| compound | symmetry | method | remark | result |
|---|---|---|---|---|
| Al2Sc6N | Fm-3m | r²SCAN | the magnetic order is undecided | maximum local magnetic moment 0.06 μ_B; spontaneous magnetization 0.06 T; abs(P(EF)) 2 %; energy advantage of parallel spin alignment over the best alternative arrangement 1 meV per magnetic atom |
| Ge0.90625Si0.09375/GaSb0.25As0.75 heterostructure on a (110) GaAs substrate | - | HSE06 + spin-orbit coupling | this method failed a lab check: barrier for electrons | conduction band offset Ec(GaAs0.75Sb0.25) − Ec(Si0.09375Ge0.90625) 0.0670 eV |
| P63/mmc Co(0001) on P42/nmc ZrO2(101) | - | r2SCAN+rVV10 | - | minimum atom–atom distance between film and substrate 2.04 Å; interfacial dipole energy 0.556 eV |
| TiNi4IrAl2 | I4/mmm | r²SCAN | - | total magnetic moment per atom 0.00 μ_B/atom |
| NaSbO3/AgNbO3 on LSAT(001) | - | a dielectric-dependent hybrid + spin-orbit coupling | this method failed a lab check: barrier for electrons | conduction band offset Ec(AgNbO3) − Ec(NaSbO3) 0.258 eV |
| K3Sb (10-11) contacted by CaAg (111) | - | r2SCAN+rVV10 with HSE06 band edges | this method failed a lab check: a barrier's change between two metals on one substrate | Ec − EF at the interface -0.210 eV; EF − Ev at the interface 1.08 eV |
| WSi2 (001)/BAs (100) interface | - | r2SCAN+rVV10 | - | minimum atom–atom distance between film and substrate 2.15 Å |
| TaO2 (100)/GeAsSe (001) interface | - | r2SCAN+rVV10 | - | minimum atom–atom distance between film and substrate 3.01 Å; interfacial dipole energy 0.0603 eV |